A pair made of nitrogen replacing oxygen and yttrium replacing zirconium in zircon (ZrSiO₄) (charge 0, spin 1, about Cs symmetry, nucleus: Y with 7 O at 2.20 to 2.38 Å and 1 N at 2.69 Å, part of the defect, 2.69 Å from the atom with the most spin) was studied in PBEsol on HSE06 geometries, where its integrated spin magnetization in the atom's Voronoi volume equals 0.014 electrons. one Br atom on free-standing graphene with a 21.8° tilt boundary of pentagons and heptagons was studied in transition-state theory on rev-vdW-DF2 on r2SCAN+rVV10 geometries (remark: not checked against measurements; bonds of the sheet break open; a lower site may be missing; the atom probably desorbs more easily than it passes; rough, by a factor of ten or more; no tunnelling), where its decadic logarithm of the rate coefficient in s⁻¹ for surmounting the through-sheet barrier from the landing site at 25 °C equals -160.1 and its decadic logarithm of the rate coefficient in s⁻¹ for surmounting the through-sheet barrier from the landing site at 400 °C equals -65.0.